[GGA-PBEsol] Ta2P3 in C2/m: V/N = 16.8 A^3/atom
[MACE-MPA-0 (machine-learned potential)] CoAu7Si2 in I4/mmm: lowest zone-centre optic mode frequency (negative when imaginary) = 35.97 cm⁻¹